Calculated properties

| formula | space group | case | theory | remark | result |
|---|---|---|---|---|---|
| rhombohedral KCdN3O6 | R3 | Mg_K center, 1/4 substitution | r2SCAN+D3(BJ) | - | net spin magnetic moment per cell 1 Bohr magnetons; largest local magnetic moment (spin contribution) 0.127 Bohr magnetons |
| monoclinic Ga3Al3P4As2 | Cm | V_Ga^0 center (site 3 of 3), 36-atom supercell | PBEsol+SOC | doubtful | net spin magnetic moment per cell 1.058 Bohr magnetons |
| LaBiO2Te | I4mm | neutral La vacancy, 25-atom cell | DSH | - | net spin magnetic moment per cell 1 Bohr magnetons |
| cubic Ba2ZrRhO6 | Fm-3m | Nb_Zr center, 1/4 substitution | HSE06 | - | net spin magnetic moment per cell 2.997 Bohr magnetons; largest local magnetic moment (spin contribution) 0.601 Bohr magnetons |
| α-Li2O | - | Sn_Li center, with 3.12% tin | r2SCAN | - | net spin magnetic moment per cell 1 Bohr magnetons; largest local magnetic moment (spin contribution) 0.124 Bohr magnetons |
| NiAs-type MgTe | P63/mmc | Ge substituting for Te, 4.17% Ge | vdW-DF-cx | - | net spin magnetic moment per cell 2 Bohr magnetons; largest local magnetic moment (spin contribution) 0.851 Bohr magnetons |
| trigonal InGa7TeSe7 | P3m1 | Cl_Se center (site 3 of 7), 1/21 substitution | HSE06+D3(BJ) | doubtful | net spin magnetic moment per cell 1 Bohr magnetons |
| cubic Fe7Pt | Im-3m | V_Fe^0 center (next to 6 Fe and 2 Pt), 32-atom supercell | HSE06 | - | net spin magnetic moment per cell 81.94 Bohr magnetons; largest local magnetic moment (spin contribution) 3.265 Bohr magnetons |
| rhombohedral RbLi2YCl6 | R-3 | Li_i^0 center, 40-atom supercell | TASK | - | net spin magnetic moment per cell 1 Bohr magnetons; largest local magnetic moment (spin contribution) 0.280 Bohr magnetons |
| monoclinic K2PbSeTe | P21/m | V_Pb^0 center, 40-atom supercell | LDA | doubtful | net spin magnetic moment per cell 0.000 Bohr magnetons |
| tetragonal Ba3In2O4S2 | I4/mmm | V_S^0 center, 33-atom supercell | r2SCAN | - | net spin magnetic moment per cell 0.000 Bohr magnetons; largest local magnetic moment (spin contribution) 0.000 Bohr magnetons |
| monoclinic Sc3In3Ga2N8 | C2/m | V_In^0 center (site 2 of 2), 48-atom supercell | r2SCAN | - | net spin magnetic moment per cell 3 Bohr magnetons; largest local magnetic moment (spin contribution) 0.412 Bohr magnetons |
| tetragonal PbTiO3 | P4mm | Ru_Ti center, 1/8 substitution | optB86b-vdW | - | net spin magnetic moment per cell 2.001 Bohr magnetons; largest local magnetic moment (spin contribution) 1.285 Bohr magnetons |
| BiRhBr6 | - | neutral Bi vacancy in a sheet, 32-atom cell | r2SCAN+D3(BJ) | - | net spin magnetic moment per cell 3 Bohr magnetons; largest local magnetic moment (spin contribution) 0.338 Bohr magnetons |
| orthorhombic Y2ScInN4 | Pmm2 | V_Y^0 center (site 2 of 2), 32-atom supercell | PBEsol+SOC | doubtful: the moment doesn't fit the electron count, so bands are partly filled on this k-mesh | net spin magnetic moment per cell 1.462 Bohr magnetons; largest local magnetic moment (spin contribution) 0.203 Bohr magnetons; maximum on-site orbital magnetic moment (absolute value) 0.001 Bohr magnetons |
| rhombohedral Ba2AgO6I | R-3 | Se_I center, 1/4 substitution | PBEsol | doubtful | net spin magnetic moment per cell 0.257 Bohr magnetons; largest local magnetic moment (spin contribution) 0.082 Bohr magnetons |
| trigonal In6GaAlN8 | P3m1 | N_i^0 center, 32-atom supercell | r2SCAN | - | net spin magnetic moment per cell 1.06 Bohr magnetons; largest local magnetic moment (spin contribution) 0.447 Bohr magnetons |
| tetragonal KBa2BiO | P4/mmm | V_Bi^0 center, 40-atom supercell | AM05 | doubtful | net spin magnetic moment per cell 0.244 Bohr magnetons; largest local magnetic moment (spin contribution) 0.002 Bohr magnetons |
| orthorhombic Mg2AlTaN4 | Pmn21 | O_N center (site 3 of 3), 1/16 substitution | PBEsol | - | net spin magnetic moment per cell 1 Bohr magnetons; largest local magnetic moment (spin contribution) 0.146 Bohr magnetons |
| monoclinic In6N2P3As | Cm | V_In^0 center (site 2 of 4), 36-atom supercell | LDA | doubtful: the moment doesn't fit the electron count, so bands are partly filled on this k-mesh | net spin magnetic moment per cell 0.661 Bohr magnetons; largest local magnetic moment (spin contribution) 0.059 Bohr magnetons |
| CaB4O7 | Pmn21 | Zn substituting for B (site 2 of 2), 1 in 16 | r2SCAN+D3(BJ) | - | net spin magnetic moment per cell 1 Bohr magnetons; largest local magnetic moment (spin contribution) 0.314 Bohr magnetons |
| rhombohedral InGaSSe | R3m | Ge_Ga center (next to 1 In and 3 Se), 1/8 substitution | LDA | doubtful | net spin magnetic moment per cell 0.499 Bohr magnetons; largest local magnetic moment (spin contribution) 0.085 Bohr magnetons |
| Co3Ni5Cu2 | P3m1 | Al substituting for Ni (site 5 of 5), 20% Al | PBEsol+SOC | doubtful | net spin magnetic moment per cell 7.304 Bohr magnetons |
| monoclinic Rb2NaMnO4 | P21/m | N_O center (site 1 of 3), 1/16 substitution | r2SCAN+rVV10 | - | net spin magnetic moment per cell 7 Bohr magnetons; largest local magnetic moment (spin contribution) 1.544 Bohr magnetons |